- BaLaAlS4 [P21/m]: GW (G0W0@r2SCAN) calculated least direct gap 3.44 eV, quasiparticle weight at valence top 0.78, quasiparticle weight at conduction bottom 0.81, calculated band gap with spin-orbit coupling 3.24 eV, calculated least direct gap with spin-orbit coupling 3.44 eV
- defect chalcopyrite Ga₂S₄Zn: r²SCAN electron density of states mass 0.25 m_e, effective density of conduction states at 300 K 3.2e+18 per cm³, distance to the next conduction band 0.70 eV, hole mass 1.0 m_e, hole density of states mass 3.7 m_e, effective density of valence states at 300 K 1.8e+20 per cm³
- Ag₄In₂Y₃ [No. 12]: r²SCAN reflectance (450 nm) 38 %, reflectance (550 nm) 52 %, reflectance (633 nm) 59 %, reflectance (650 nm) 60 %
- Sc6RuGa5 [Cmmm]: r²SCAN resistivity times mean free path along worst axis 42.1 ×10⁻¹⁶ Ω m²
- CaO₃Si [No. 11]: r²SCAN gap slope with pressure 56.0 meV/GPa, calculated gap slope with log volume -5.32 eV, calculated least direct gap slope with log volume -5.70 eV, hydrostatic bulk modulus 94.9 GPa; vs experimental value: CaO3Si (cubic perovskite, Pm-3m): bulk modulus 236 GPa (300 K, isothermal, compression)
- Br₅Cl₇Sr₆ [No. 38]: HSE06 calculated least direct gap 6.13 eV, calculated band gap with spin-orbit coupling 6.10 eV
- Dy₆GaNi₂ [No. 71]: r²SCAN electrons per atom (filled shells, Dy 5d) 2.1, band centre from the Fermi level (filled shells, Dy 5d) -1.62 eV, electrons per atom (filled shells, Ni 3d) 8.8, band centre from the Fermi level (filled shells, Ni 3d) -2.14 eV, electrons per atom (filled shells, Ga 4s) 1.2, band centre from the Fermi level (filled shells, Ga 4s) -6.28 eV
- AgAuBaSb₂ [No. 119]: r2SCAN+rVV10 field gradient Vzz (Sb) 27.3 ×10²¹ V/m², field gradient's asymmetry (Sb) 0.67, quadrupole coupling size (Sb) 359 MHz, highest NQR line (Sb) 100 MHz
- MoMn3N [Pm-3m]: r²SCAN mean Bader charge (Mo) -0.15 e, mean Bader charge (Mn) 0.57 e, mean Bader charge (N) -1.58 e
- CrO₃V [No. 1]: r2SCAN+U hole mass (at 10° from the normal to the bc plane) 7.2 m_e, hole mass (at 10° from [01−1]) 23 m_e
- NaLiTcF6 [P-31c]: r²SCAN mean Bader charge (Na) 0.92 e, mean Bader charge (Li) 0.92 e, mean Bader charge (Tc) 2.41 e, mean Bader charge (F) -0.71 e
- Rb₃Se₈SnY₃ [No. 166]: r2SCAN+rVV10 mean Bader basin volume (Rb) 28.6 Å³, mean Bader basin volume (Y) 15.2 Å³, mean Bader basin volume (Sn) 17.5 Å³, mean Bader basin volume (Se) 38.3 Å³
- CrGdI₆ [No. 5]: r2SCAN+U+rVV10 net moment 1.25 μB/atom
- ScNb [P21/m]: r²SCAN reflectance (450 nm) 62 %, reflectance (550 nm) 61 %, reflectance (633 nm) 61 %, reflectance (650 nm) 61 %
- La21Fe8C12Bi7 [Fm-3m]: r²SCAN nearest neighbours (Fe–C) 1.96 Å, nearest neighbours (La–C) 2.56 Å, nearest neighbours (La–Bi) 3.45 Å
- cubic InSc₃: r²SCAN field gradient Vzz (Sc) -1.55 ×10²¹ V/m², field gradient's asymmetry (Sc) 0.00, quadrupole coupling size (Sc) 8.26 MHz, highest NQR line (Sc) 1.77 MHz, field gradient Vzz (In) 0.00 ×10²¹ V/m²